At the r2SCAN meta-GGA level, Ag4PdF7 (space group P1, No. 1) shows a magnetic moment of 0.1 μB/atom.
According to r2SCAN meta-GGA, Cr2PdAu8 (space group Immm, No. 71) has a magnetic moment of 0.0 μB/atom.
At the r²SCAN+rVV10 level, Tl3US4 (space group Cmmm) shows a magnetic moment of 0.0 μB/atom.
According to r2SCAN meta-GGA, Sc8RhSn2 (space group Immm, No. 71) has a magnetic moment of 0.5 μB/atom.
At the r²SCAN+rVV10 level, Cs3YNp2Se6 (space group C2/m, No. 12) shows a magnetic moment of 0.7 μB/atom.
At the r²SCAN+U+rVV10 level, CsAgCo2Cl6 (space group C2/c, No. 15) shows a magnetic moment of 0.0 μB/atom.
At the r2SCAN meta-GGA level, Ti2FeIn (space group P4/mmm, No. 123) shows a magnetic moment of 0.0 μB/atom.
At the r²SCAN+rVV10 level, C16H12Cl2CuN2O6 (space group P-1, No. 2) shows a magnetic moment of 0.0 μB/atom.
At the r2SCAN meta-GGA level, Ti3N2 (space group P-3m1, No. 164) shows a magnetic moment of 0.1 μB/atom.
At the r2SCAN meta-GGA level, CdMnS2 (space group P3m1, No. 156) shows a magnetic moment of 0.0 μB/atom.
According to r2SCAN meta-GGA, TiV (space group P4/nmm, No. 129) has a magnetic moment of 0.0 μB/atom.
At the r2SCAN meta-GGA level, Co6GeSi (space group P4/mmm, No. 123) shows a magnetic moment of 1.1 μB/atom.
According to r2SCAN meta-GGA, MgTiIn (space group Pmmn, No. 59) has a magnetic moment of 0.0 μB/atom.
According to r2SCAN meta-GGA, CoNi2RhIr (space group P21/m) has a magnetic moment of 0.9 μB/atom.
At the r2SCAN meta-GGA level, YMnNi4 (space group Cmmm, No. 65) shows a magnetic moment of 0.8 μB/atom.
At the r²SCAN+U level, BiMnPaO6 (space group P312, No. 149) shows a magnetic moment of 0.0 μB/atom.